According to DFT (PBEsol), Cu grain-boundary diffusion in fcc Au along the Σ5 (310)[001] symmetric tilt boundary (remark: the same calculation in r2SCAN missed its lab check) has an E(substitutional Cu) − E(most stable Cu state there) of 0.00 eV, an excess energy of the Cu_Au–V_Au defect complex over the most favorable Cu state there of 0.42 eV and an energy of the Cu interstitial/interstitialcy relative to the lowest-energy Cu configuration there of 0.44 eV.
According to r2SCAN+rVV10, a vacuum-separated Hf0.5Zr0.5O2 (001) slab containing 6 cation layers and constructed from the monoclinic structure (space group P21/c) (layer-by-layer Hf/Zr alternation, 2 O per surface exchanged for F (2 F per O) in a 27 Å² cell) (remark: not checked against measurements) has an average bond length d_avg of F at the surface (cation coordination number 1) of 1.89 Å, a Bader charge averaged over surface F atoms with 1 cation–F bond of -0.66 e, a mean cation–F bond length for 2-coordinate F at the surface of 2.09 Å, a mean QTAIM charge of surface F with 2 nearest-neighbour cations of -0.74 e, a mean cation–O bond length for 3-coordinate O at the surface of 2.09 Å and a mean QTAIM charge of surface O with 3 nearest-neighbour cations of -1.30 e.
According to ωB97X-D3(BJ), gaseous Hf(OMe)4(PH3)⁻ (doublet, anion of: tetramethoxo(phosphine)hafnium) (remark: the ion is at best metastable) has a minimum center–ligand bond length r(Hf–O) of 2.010 Å, a longest Hf(center)–O(ligand) distance of 2.026 Å, a distance between Hf and P of 2.687 Å, a θ_min(O–Hf–O) of 92 °, a maximum O-Hf-O angle of 165 ° and a smallest ∠(O–Hf–P) of 82 °.
According to scalar-relativistic Hartree-Fock, an isolated pair of neutral Te and Xe atoms (lowest electronic state found, relative to the separate atoms) (remark: not checked against measurements) has an E_int at R = 0.35 Å of 10070.4 eV, an E_int at R = 0.4 Å of 7075.8 eV, an E_int at R = 0.45 Å of 5093.3 eV, an E_int at R = 0.5 Å of 3768.6 eV, an E_int at R = 0.6 Å of 2119.4 eV and an E_int at R = 0.7 Å of 1276.6 eV.
According to r2SCAN meta-GGA, an O atom (bonded to 1 In and 3 Zn; 3.65 Å from the defect) at an O vacancy holding one H (charge -1; as H on metal; the missing O was bonded to 4 Zn; nearest metals Zn at 1.1 Å, Zn at 1.6 Å, Zn at 2.2 Å, Zn at 3.2 Å and Zn at 3.3 Å) in amorphous In-Ga-Zn oxide (In:Ga:Zn = 1:1:4) (remark: not checked against measurements; a learned potential made the glass; metals trap two of the electrons, and in HSE06 such forms are almost never as stable as charge +1; includes a lasting rearrangement of the glass; without the cell's charged background, about 0.2 eV higher per unit of positive charge; with the core hole its sign may differ) has a ΔE_B(O 1s, initial state) with respect to the pristine-film O average of -0.16 eV and an initial-state O 1s core-level binding energy shift relative to the same atom in the defect-free structure of -0.03 eV.
According to HSE06 on r2SCAN geometries, an O atom (bonded to 2 In and 2 Zn at 1.99 to 2.15 Å) (the lower in coupling of 2 such) in amorphous In-Ga-Zn oxide (In:Ga:Zn = 5:1:6) (defect-free, quenched sample 2) (remark: such values missed their lab check; a learned potential made the glass) has a ¹⁷O quadrupole coupling C_Q (eQV_zz/h) of -2.72 MHz.
According to r2SCAN+rVV10, a short-circuited metal-insulator-metal stack (metal: Cu(111), insulator: wurtzite Al0.67Sc0.33N(0001)) (8 cation layers thick, ordered alloy with minority cations in zigzag chains, fcc Cu strained to match the film, abrupt interfaces, single domain) (remark: not checked against measurements) has an out-of-plane polarisation at the film centre normalised to the bulk value of 99 %.
According to ωB97X-D3(BJ), gaseous GaCl2(NEtMe)⁻ (doublet, anion of: dichloro(ethylmethylamido)gallium) has a ZPVE of 3.045 eV.
At the r2SCAN meta-GGA level, AlN:Sc (33.3 cat%), layered hexagonal structure with the layers fixed flat (on a wurtzite-phase (0001) template at -1% epitaxial strain, single quasirandom Al32Sc16N48 supercell) (remark: not checked against measurements) shows an energy difference from the wurtzite film, E − E_film(wurtzite) of 310.8 meV per formula unit.
At the PBE0-D3(BJ)//ωB97X-D3(BJ) level, the reaction Mg(O2CH)2(g) + e⁻ → Mg(O2CH)(g) + O2CH⁻(g) (remark: not checked against measurements) shows an E_th (thermochemical, 0 K) of 2.02 eV.
At the HSE06 on r2SCAN geometries level, an O atom (bonded to 1 In and 2 Ga; 3.94 Å from the defect) at interstitial H (charge -1; as a hydroxyl; nearest metals Ga at 2.3 Å, In at 2.4 Å, In at 2.4 Å, Zn at 2.5 Å and Ga at 2.5 Å) in amorphous In-Ga-Zn oxide (In:Ga:Zn = 2:2:1) (remark: such values missed their lab check; a learned potential made the glass; it may ionize in a larger cell; metals trap two of the electrons, and in HSE06 such forms are almost never as stable as charge +1) shows a ¹⁷O quadrupole coupling C_Q (eQV_zz/h) of 5.90 MHz.
At the DFT (PBEsol) level, w-GaN with Zn at 12.5% of the metal sites and charge-balancing vacancies at 4.17% of the N sites (relaxed lattice parameters and positions (zero stress), one Ga42Zn6N46 SQS, no configurational averaging) (remark: not checked against measurements) shows an open-circuit longitudinal sound velocity along the c axis of 7.51 km/s.
According to r2SCAN+rVV10 on rev-vdW-DF2 geometries, single K atom on freestanding 1H-NbS2 monolayer with an S divacancy formed by removing the top and bottom S atoms of one column (remark: not checked against measurements; noisy, as this method makes the sheet falsely magnetic) has a trans-sheet penetration energy barrier measured from the as-landed position of 4.16 eV.
According to PBE0-D3(BJ)//ωB97X-D3(BJ), the gas-phase dissociation BMe3(OH2) → BMe3 + H2O (remark: not checked against measurements) has a 0 K bond dissociation energy of 0.04 eV.
At the r2SCAN+rVV10 on rescaled r2SCAN geometries level, Cl trapped at a vacancy of Ru in RuSi (Pm-3m, no. 221) (6 Si and 2 Ru around Cl, counting Ru vacancy formation relative to pure Ru, Cl supplied by HCl with loss of H2) (remark: not checked against measurements) shows a solution energy E_sol excluding zero-point energy of 7.20 eV and a ZPE-corrected solution energy (ZPE from r2SCAN) of 7.20 eV.
At the rev-vdW-DF2 level, the reaction MoN(CO)3* → Mo(CO)3* + N* on Mo/N-terminated β-Mo2N(001) (remark: this method puts whole depositions too far uphill) shows a surface reaction energy ΔE, each adsorbate in its own cell of -0.26 eV.
According to r2SCAN meta-GGA, an In atom (bonded to 5 O at 2.07 to 2.32 Å) (the higher in coupling of 2 such) in amorphous ternary oxide containing indium and gallium in a mole ratio of 3 to 1 (sample 4, generated by quenching, no defect introduced) (remark: such values missed their lab check, which had only other elements; a learned potential made the glass) has a quadrupole coupling constant C_Q of ¹¹⁵In of 391 MHz and a quadrupolar asymmetry parameter η_Q of 0.64.
At the ωB97M-V/SMD//B3LYP-D4 level, the second activated complex in the rupture of the Si–N bond of Si(NHSiH3)(NH2)2–NH2 (a cluster mimicking silicon nitride) by HF2⁻ in aqueous medium (3 further explicit waters, etchant at 1 mol/L, associative path; at this point: Si-N breaks) shows a Si–N(leaving group) Wiberg bond index of 0.12, an IAO-derived charge of the silicon center of 1.81 e and a q_IAO(leaving N) of -0.84 e.
At the HSE06-D3(BJ)//r2SCAN+rVV10 level, the reaction [C6H13S]* + MoO2Cl2 → Cl* + [C6H13S]MoO2Cl at a full inhibitor layer of hexanethiol (bound by HexSH + OH* → C6H13S* + H2O; 4.5 per nm²), less one molecule per cell, on a-Al2O3 (7.2 OH/nm²) (slab cell with a surface area of 1.11 nm²) (remark: not checked against measurements; from a constrained structure, not a true saddle; one patch of a glass that a learned potential made; the products lie above the transition state; the slab has a lower form; the top may be a constrained point on the way into the layer) shows an apparent barrier (transition state vs. separated reactants) of 0.02 eV.
At the ωB97M-V//r2SCAN+rVV10 level, HfI4 adsorbed on a full inhibitor layer of acetic acid (bound by AcOH + OH* → C2H3O2* + H2O; 6.7 per nm²) on amorphous HfO2 with 6.7 OH per nm² (1.19 nm² cell) (remark: not checked against measurements; one patch of a glass that a learned potential made) shows an energy of molecular adsorption, with negative values meaning bound of -1.87 eV.
According to PBE0-D3(BJ)//ωB97X-D3(BJ), an intermediate species in the vapor-phase ligand exchange of HfF4 with BH3 producing HfHF3 and BH2F (total spin 0, having both the existing and the new bonds) (remark: not checked against measurements) has a relative enthalpy at 298 K (vs. separated reactants) of -73.4 kJ mol⁻¹.
According to ωB97M-V//ωB97X-D3(BJ), gaseous BCpCl (name: chloro(cyclopentadienyl)boron) (remark: not checked against measurements) has an adiabatic electron affinity (EA_a) of 1.68 eV.
According to HSE06-D3(BJ)//r2SCAN+rVV10, the reaction Zn(HCOO)2* + 2 H* (on O) → Zn vacancy holding 2 H + Zn(HCOO)2(g) at a top Zn atom (originally bonded to 3 O) on adsorbate-free wurtzite ZnO(10-10) (A = 1.34 nm² per surface cell) (remark: not checked against measurements; a state may be metastable) has a desorption energy of the volatile etch product of 3.72 eV.
According to HSE06//r2SCAN+rVV10, the removal of one surface atom as H2O(g) on rearranged form of bare β-Ga2O3(010), after adsorbing 5.1 HF per nm² (1.37 nm² cell) (remark: not checked against measurements; a rebuilt layer, which a real surface needn't reach; an upper bound) has a lowest-energy removal cost among the sites examined, any ligands taken off the surface of 2.34 eV.